amorphous InGaO_x (In/Ga = 3/1), Ga atom (bonded to 5 O; 2.29 Å from the defect) at interstitial H (charge -1; as a hydroxyl; nearest metals Ga at 2.3 Å, Ga at 2.4 Å, In at 2.8 Å, In at 3.0 Å and In at 3.1 Å) by LAK on r2SCAN geometries (remark: such values missed their lab check; a learned potential made the glass; it may ionize in a larger cell; metals trap two of the electrons, and in HSE06 such forms are almost never as stable as charge +1) → quadrupole interaction constant C_Q of the ⁷¹Ga nucleus -15.2 MHz
A-type La2O3, Sb_La center, charge +1, spin 1/2, about C3v symmetry, nucleus: La with 7 O at 2.34 to 2.66 Å, 3.65 Å from the atom with the most spin, mean of 3 alike by DD-PBE0 on HSE06 geometries (remark: this charge is never the stable one; the isotropic part lacks core polarization) → isotropic hyperfine constant a_iso of ¹³⁹La 8.12 MHz, anisotropic ¹³⁹La hyperfine coupling constant b (A∥ = a + 2b) 0.89 MHz
amorphous InGaZnO4 with 6.9 OH/nm², band of the Ga-O stretch of O bonded to Ga and Si (mixed with the Si-O stretch of O bonded to Ga and Si; one mode per cell) at the reacting site before the step O-SiH3* + H2O → O-SiH2(OH)* + H2 (earlier: SiH3(NiPr2) binds at O-H and loses NiPr2 as HNiPr2), 1.2 nm² cell by r2SCAN+rVV10 (remark: one small patch, and a learned potential made the glass) → d_avg of the bonds involved in the stretching mode 1.794 Å, Cartesian force constant of the bonded pair projected onto the bond axis 17.7 eV/Å², participation of the named motion in the band 72 %
gaseous Cu(CH3CH(CH3)O)(dmap), dmap: 1-dimethylamino-2-propoxide by ωB97M-V//ωB97X-D3(BJ) → multiplicity of the electronic ground state 2
alpha-Al2O3 (space group R-3c, No. 167), (C_O + F_O) complex, in its lowest form at each charge by DD-r2SCAN (remark: the pair may not be bound; the spin is unsure; its two charges lie on unlike sites or axes; not checked against measurements) → double donor level (+/2+) above Ev 3.45 eV, pressure coefficient of ε(+2/+1) − EV -6 meV/GPa, pressure coefficient of EC − ε(+2/+1) 56 meV/GPa
the reaction Hf(N(CH3)2)3(NH3)* → Hf(HN(CH3)2)(N(CH3)2)2(NH2)* on Hf/N-terminated HfN(100) by optB88-vdW//rev-vdW-DF2 (remark: this method puts whole depositions too far uphill) → reaction energy relative to isolated adsorbed species, without coadsorbate interactions -0.70 eV
P substituting for Mo at the coincidence interface of tetragonal MoSi2(110) with β-Si3N4(0001), one solute atom per 0.53 nm², matched at 3:1 surface cells, rotated by 29.9°, Si3N4 strained by 3.1% and 2.8% by RPBE (remark: not checked against measurements; an idealized interface, with no sites tried inside the Si3N4) → minimum segregation energy over all sites, relative to a substitutional site in bulk MoSi2 (negative if bound) -4.10 eV
surface Si3H8 splitting into SiH3SiH2 and SiH3, all adsorbed, on Co/Si-terminated CoSi(100) precovered with 2.6 acac per nm², 1.56 nm² cell, acac: acetylacetonate by harmonic transition-state theory on r2SCAN+rVV10//rev-vdW-DF2 (remark: the same calculation in rev-vdW-DF2 missed its lab check on clean surfaces' barriers; an adsorbate has partly split; it may split as it lands; the slab's lower magnetic state isn't used) → log10(kf/s⁻¹) at 200 °C 0.8, log10(kf/s⁻¹) at 300 °C 2.8, log10(kf/s⁻¹) at 400 °C 4.3
monoclinic HfO2 (space group P2_1/c, No. 14), (Mg_Hf + Nb_Hf) complex, charge 0, spin 1/2, about C1 symmetry, nucleus: Mg with 6 O at 2.10 to 2.23 Å, part of the defect, 2.17 Å from the atom with the most spin by DD-PBE0 on HSE06 geometries (remark: this charge is never the stable one; the isotropic part lacks core polarization) → isotropic HFCC of magnesium-25 2.11 MHz, ²⁵Mg axial hyperfine parameter b (A∥ = a + 2b) -0.26 MHz
N2H4* dissociation to 2 NH2* on Ru(0001) pre-covered with 5.9 Cl atoms/nm², 1.02 nm² cell by r2SCAN+rVV10//rev-vdW-DF2 (remark: not checked against measurements) → reaction energy relative to isolated adsorbed species, without coadsorbate interactions -1.09 eV
Rh(111) + 12.1 N/nm² (adsorbed on the bare surface), reaction NH3(g) → N(surface) + 3/2 H2(g), 0.75 nm² cell by rev-vdW-DF2//r2SCAN+rVV10 (remark: r2SCAN+rVV10 missed its lab check; a rebuilt layer, which a real surface needn't reach; r2SCAN+rVV10's magnetism here may be an artefact) → average ΔE of reaction over the coverage range from zero to the present coverage 1.17 eV
pristine RuAl(110), ordered monolayer of the thiol C12H26S (R-SH → RS* + ½ H2, R = dodecyl) by r2SCAN+rVV10 on rev-vdW-DF2 geometries (remark: not checked against measurements; r2SCAN+rVV10's magnetism here may be an artefact; a small difference, which magnifies errors) → differential reaction energy per molecule from 3.19 to 3.99 molecules/nm² (negative = favorable) -3.9 eV, differential reaction energy per molecule from 3.99 to 5.32 molecules/nm² (negative = favorable) -2.4 eV
freestanding (001)-oriented antipolar Pbca Hf0.5Zr0.5O2 thin film with a thickness of 6 cation layers, indexed on a 10.0 × 5.2 × 5.1 Å cell, Hf and Zr in alternate planes, with 2 HF taken up on each face per 53 Å² cell by one-shot HSE06 on r2SCAN+rVV10 orbitals and geometries (remark: not checked against measurements) → surface energy (mean of both faces, relative to the crystal and free HF at 0 K) 0.09 J/m^2, energy with respect to the bulk monoclinic (P21/c) phase and isolated HF at 0 K 78.6 meV per cation, relative energy of the parent bulk polymorph, referenced to bulk monoclinic P21/c 55.1 meV per cation
amorphous-phase HfOF2, top Hf atom (originally bonded to 6 F) carrying 2 NH3, 1.39 nm² cell by r2SCAN+rVV10 (remark: a state may be metastable; one site of one small amorphous model) → QTAIM charge of the Hf atom 2.81 e, total Bader charge on the ligands 0.26 e, outward atomic displacement of Hf 0.11 Å, length of the shortest bond between Hf and a surface atom 2.06 Å, remaining surface coordination of the Hf atom, ligands excluded 5
H interstitial in amorphous In2O3, 180-atom sample no. 2 by HSE06 (relaxed in HSE06) + transition-state theory with r2SCAN prefactors (remark: a learned potential made the glass; the activation energy is too high, to judge by measurements) → log10 of the diffusion pre-exponential factor D0 in cm²/s, charge state +1, 100 to 400 °C -1.5
silver atom replacing iridium at the Σ3 [1-10](111) symmetric tilt grain boundary in IrAl of CsCl type, one solute atom per 0.62 nm² by RPBE (remark: not checked against measurements) → minimum segregation energy over all sites, relative to a substitutional site in bulk IrAl (negative if bound) -0.82 eV
clean GaAs(110) surface after uptake of 5.9 F atoms/nm², removal of one surface atom as AsF3(g), 1.35 nm² cell by RPBE//r2SCAN+rVV10 (remark: not checked against measurements; a rebuilt layer, which a real surface needn't reach; an upper bound) → energy cost of removal at the easiest site found, with any ligands abstracted from the surface 3.00 eV
In-Ga-Zn oxide (amorphous, 2:1:1 metal atomic ratio), O atom (bonded to 2 In and 1 Zn; to 3 In and 1 Zn without the defect; 2.78 Å from the defect) at an O vacancy with one H 3.4 Å away (charge -1; as H on metal; the missing O was bonded to 3 In and 1 Zn; the metals nearest to the vacant site are Ga at 1.6 Å, In at 1.7 Å, In at 2.4 Å, Zn at 3.0 Å and In at 3.6 Å) by LAK on r2SCAN geometries (remark: such values missed their lab check; a learned potential made the glass; metals trap two of the electrons, and in HSE06 such forms are almost never as stable as charge +1) → ¹⁷O NMR quadrupolar coupling parameter C_Q 4.40 MHz
wurtzite Al0.67Sc0.33N(0001) capacitor with short-circuited Nb(111) electrodes, 8 cation planes thick, ordered alloy with zigzag chains of the rarer cation, bcc Nb strained to fit the film, abrupt single-domain model by r2SCAN+rVV10 (remark: not checked against measurements; the electrode is strained by up to 5.3%) → Ez in the film (+z along the out-of-plane polarization) -1.2 MV/cm
4H-SiC (space group P63mc), B on Si's site next to interstitial F, 4H polytype, charge -1, spin 1/2, on the quasi-cubic site of Si, about C1 symmetry, nucleus: B with 1 F at 1.39 Å and 3 C at 1.71 to 1.72 Å, part of the defect, 3.22 Å from the atom with the most spin by DD-PBE0 on HSE06 geometries (remark: this charge is never the stable one) → ¹¹B Fermi contact term A_iso 2.95 MHz, A_dip(¹¹B) (A∥ = A_iso + 2A_dip) 2.57 MHz, ¹¹B nuclear quadrupole coupling eQV_zz/h 1.32 MHz, atomic spin population (Voronoi partitioning) 0.014 electrons
low-quartz SiO2 (0001) surface capped with F at 9.7 atoms per nm², etch step (*O)SiF3 + *Si-F → *O-*Si + SiF4(g) (SiF4 leaving, with a neighbour's F; once the site has reacted with 1 HF), 1.44 nm² cell by HSE06-D3(BJ)//r2SCAN+rVV10 (remark: one edge is a state of the slab's back) → lowest unoccupied eigenvalue of the reacted slab, referenced to the vacuum level, with no gas-phase products present -2.34 eV
Pt(CH2CHCH2)2 + O → Pt(CH2CHCH2) + CH2CH(CH2)O reaction with all species adsorbed on Pt(111) by RPBE//rev-vdW-DF2 (remark: a much lower path may exist; only an estimate, as no saddle converged) → barrier height from the separately adsorbed reactants 1.92 eV
wurtzite BeO (space group P63mc), F on O's site next to interstitial H, charge -2, atom: F with 3 Be at 1.46 to 1.75 Å, part of the defect by PBEsol ΔSCF on r2SCAN geometries (remark: such values missed their lab check, which had only other elements) → F 1s binding energy minus that of fluorine substituting for oxygen in charge state +1 -3.85 eV
gas-phase dissociative electron attachment e⁻ + PH2(hmds) → PH2⁻ + hmds, hmds: bis(trimethylsilyl)amido by r2SCAN-D4//ωB97X-D3(BJ) (remark: not checked against measurements) → thermochemical threshold Eth(0 K) 1.93 eV
diamond-cubic Ge (space group Fd-3m), interstitial H, at the measured lattice, charge 0, spin 1/2, about D3d symmetry, nucleus: Ge with 4 Ge at 2.43 to 2.45 Å, 3.71 Å from the atom with the most spin, mean of 6 alike by DD-PBE0 on HSE06 geometries (remark: this charge is never the stable one; probably depends on the cell's size; the isotropic part lacks core polarization) → isotropic ⁷³Ge hyperfine constant -11.1 MHz, ⁷³Ge axial hyperfine parameter b (defined by A∥ = a + 2b) 0.12 MHz
bilayer of ZrSSe (S-Zr-Se from the bottom) on ZrSe2 in AbC BaC stacking, sites lettered from the bottom, anions in capitals, strained to a common lattice by rev-vdW-DF2 (remark: not checked against measurements; sensitive to the choice of valence shells) → energy measured from that of the AbC AcB stacking sequence -0.58 meV per unit cell, vertical distance between the nearest atomic planes of adjacent layers 3.040 Å
amorphous InZnO_x (In/Zn = 1/1), O atom (bonded to 3 In; 3.22 Å from the defect) at an O vacancy holding one H (charge +1; as H on metal; the missing O was bonded to 3 In and 1 Zn; nearest metals Zn at 1.8 Å, In at 2.2 Å, In at 2.3 Å, In at 2.8 Å and In at 2.9 Å) by DFT-r2SCAN (remark: such values missed their lab check; a learned potential made the glass) → ¹⁷O NMR quadrupolar coupling parameter C_Q 4.41 MHz, asymmetry ηQ of the quadrupole coupling tensor 0.25
rutile SnO2 (space group P4_2/mnm, No. 136), (F_O + N_O) complex, charge +1, spin 1/2, about C2v symmetry by r2SCAN on HSE06 geometries → summed spin population Σρ(F) 0.00 electrons, summed spin population Σρ(N) 0.92 electrons, summed spin population Σρ(O) 0.11 electrons, summed spin population Σρ(Sn) -0.02 electrons
2H-MoTe2 (P63/mmc) with S on 2.08% of the Te sites (5.4×10²⁰ cm⁻³), bulk layered crystal, periodic array of neutral dopants, at the undoped r2SCAN+rVV10 lattice, no spin-orbit coupling by HSE06 on r2SCAN+rVV10 geometries (remark: not checked against measurements) → ΔE_VBM (doped minus undoped, host cores aligned) 0.018 eV, retained spectral weight at the valence band maximum (VBM) 99 %, S contribution to the valence band maximum 0.9 %, doping-induced conduction band edge shift (aligned at the host cores) 0.014 eV, fraction of spectral weight preserved at the conduction band edge 96 %, projection of the CBM state onto S 0.3 %
amorphous GaZnO_x (Ga/Zn = 5/1), O atom (bonded to 2 Ga and 1 Zn; 2.87 Å from the defect) at an O vacancy holding one H (charge -1; as H on metal; the missing O was bonded to 3 Ga; nearest metals Ga at 1.8 Å, Ga at 1.8 Å, Ga at 1.9 Å, Zn at 3.6 Å and Ga at 3.6 Å) by LAK on r2SCAN geometries (remark: such values missed their lab check; a learned potential made the glass; metals trap two of the electrons) → ¹⁷O NMR quadrupolar coupling parameter C_Q 4.88 MHz
ordered Ga0.25Al0.75P (space group P-43m, No. 215), Zr_Al center, an ordered alloy by DD-RSH-CAM (remark: less sure for a partly filled d or f shell; this method missed its lab check) → donor level (0/+) above Ev 1.72 eV, donor level (0/+) below Ec 0.74 eV
clean TiN(100) after replacing N with 2 O at 8.4 nm⁻², recoil ejection of TiO from the surface, kick along the outward normal to the group TiO as a whole with ligands that it shared with its neighbours, which has 1 Ti-N, 3 Ti-O and 2 O-Ti bonds to the surface and whose Ti lies 2.55 Å below the highest atom, 0.71 nm² cell at 0 K by DFT-r2SCAN → pre-kick Ti-N surface-attachment bond length 1.90 Å, mean Ti–O anchoring bond length, pre-kick 1.96 Å, mean O–Ti anchoring bond length, pre-kick 2.02 Å, intra-group Ti-O bond length in the unkicked structure 1.91 Å, initial net Bader charge of the group 0.83 e, Bader effective charge of the struck titanium atom before momentum transfer 2.04 e